Simulation summary

Compound  Space group  Method  Remark  Highest optical phonon frequency at Γ [cm-1]
Sn₂Pt₂S₇Te  No. 8  DFT-r2SCAN  without LO-TO splitting  337